Simulation summary

Crystal & System & Theory & Remark & Result \\
\hline
vitreous TiO₂ & reaction Ti-O + HF → Ti-F + H-O of one molecule with one Ti-O bond, one bond chosen for a low-lying TS, d(Ti–O) = 1.88 Å, ∠Ti–O–Ti = 94° and 131° from this bond, 6 O on the attacked Ti, 3 Ti on the leaving O & r²SCAN+rVV10 & this method missed its lab check on reaction energies; a learned potential made the glass; other bonds change too; the search is unsure in glasses with a metal; the attacked bond doesn't fully break & free energy of reaction (each gas at 1 bar, 25 °C) 0.03 eV; free energy of reaction (each gas at 1 bar, 400 °C) 0.60 eV; free energy of reaction (each gas at 1 bar, 900 °C) 1.34 eV \\
β-Si₃N₄(0001) with surface densities of 6.0 nm⁻² for NH₂ and 6.0 nm⁻² for NH & band of the N-N stretch of NH2 bonded to N (mixed with the skeletal bend at Mo bonded to four F and two N; one mode per cell) at the reacting site after the step N-MoF5* + N2H4 → N-MoF4(NHNH2)* + HF (earlier: MoF6 binds at N-H and loses F as HF; one surface proton had also moved), simulation cell of 1.5 nm² & GGA-PBEsol & not checked against measurements; the product may have lower forms; rough, from few k-points & infrared intensity (per cell, summed over both in-plane directions) 14 km/mol \\
amorphous SiO2 with 4.1 OH per nm² & bis(cyclopentadienyl)cobalt adsorbed on a full inhibitor layer of bis(dimethylamino)dimethylsilane (bound by SiMe2(NMe2)2 + H* → SiC4H12N* + C2H7N; 2.1 per nm²), 1.45 nm² cell, gas at 10 Pa & transition-state theory on r²SCAN+rVV10 & not checked against measurements; one patch of a glass that a learned potential made; the slab has a lower form; with estimated vibrations & log10 of the equilibrium fractional coverage by the intact molecule, ignoring reactions (250 °C) -6.1 \\
clean m-HfO₂(001) & Br atom (bonded to Hf of the surface; accepting an H bond from O) of reacted HBr (split into Br (on Hf) and H (on O)), surface coverage 0.95 nm⁻² & HSE06 ΔSCF on r²SCAN+rVV10 geometries & not checked against measurements; the surface is metastable, as it has a lower form; other products may be lower & core-level Br 3d5/2 binding-energy shift (relative to Br bonded to H in gaseous HBr) -2.63 eV \\
Tl-doped SiGe (F-43m, 7.3×10²⁰ cm⁻³, 3.12% of Ge sites substituted) & ordered alloy, periodic dopants in charge state q = 0, undoped lattice parameters from r2SCAN, w/o SOC & LAK on r²SCAN geometries & the same calculation in HSE06 missed its lab check & optical effective mass of the holes 0.343 m_e; unscreened plasma energy 1.72 eV \\
gaseous ZrCl(NH2)2⁻ & singlet, anion of: diamidochlorozirconium & B2GP-PLYP-D3(BJ)//ωB97X-D3(BJ) & - & electronic energy of the triplet relative to the singlet 0.51 eV \\
SiH₂F₂(ads) → SiH₂F(ads) + F(ads) on the Mo(321) surface & - & rev-vdW-DF2 & not checked against measurements & reaction energy (each species adsorbed separately) -1.13 eV \\
amorphous phase of In-Ga-Zn-O with 4:2:3 cation stoichiometry & O atom (bonded to 2 In and 1 Ga; 2.96 Å from the defect) at an O vacancy holding one H (charge -1; as H on metal; the missing O was bonded to 1 In, 1 Ga and 1 Zn; nearest metals Zn at 1.8 Å, In at 1.8 Å, In at 2.8 Å, In at 2.9 Å and Ga at 3.1 Å) & HSE06 on r²SCAN geometries & such values missed their lab check; a learned potential made the glass; metals trap two of the electrons, and in HSE06 such forms are almost never as stable as charge +1 & quadrupole coupling C_Q of ¹⁷O 5.89 MHz \\
Si(100)-(2×1), with one H on each dimer atom & reaction Si-H* + SiH3(NSi2H6) → Si-SiH3* + disilazane (ligand exchange on a hydrogen-ended surface), 1.18 nm² cell & r²SCAN+rVV10 & its k-points omit Γ, so the gap may be too wide & highest occupied level of the slab (before the step, relative to vacuum) -5.25 eV; lowest unoccupied level of the slab (before the step, relative to vacuum) -3.56 eV; highest occupied level of the slab (after the step, with any gaseous product gone, relative to vacuum) -5.27 eV \\
adsorbed PF₃ on the Al/Ru-terminated (110) surface of RuAl & A = 1.01 nm² & harmonic free energies on optB88-vdW//rev-vdW-DF2 & not checked against measurements; rough, and ignores reactions & equilibrium coverage (200 °C, under 10 Pa of PF3) 3.9 per nm²; equilibrium coverage (300 °C, under 10 Pa of PF3) 3.9 per nm²; equilibrium coverage (400 °C, under 10 Pa of PF3) 3.9 per nm² \\
bare Ru(0001) & surface Ru atom (bonded to H and 9 Ru, and to C of the adsorbate; 0.1 Å above the adsorbate-free surface's top heavy atom; one of 2 alike) beside reacted SiH3(NEt2) (split into C4H10NSi (on Ru) and 3 × H (on Ru)), coverage 0.99 per nm² & r²SCAN ΔSCF on r²SCAN+rVV10 geometries & its lab check passed, but had no case like this; other products may be lower & core-level Ru 3d5/2 binding energy (from the Fermi level, calibrated to one measured line) 279.80 eV; core-level Ru 3d5/2 binding-energy shift (relative to the substrate's own line) -0.19 eV; initial-state part of the Ru 3d5/2 shift (relative to the substrate's own line) -0.16 eV; final-state (screening) part of the Ru 3d5/2 shift (relative to the substrate's own line) -0.03 eV \\
reaction IrO(MeCp)* → Ir(MeCp)* + O* on Ir(111) & - & optB88-vdW//rev-vdW-DF2 & this method puts whole depositions too far uphill & reaction energy (each species adsorbed separately) -0.33 eV \\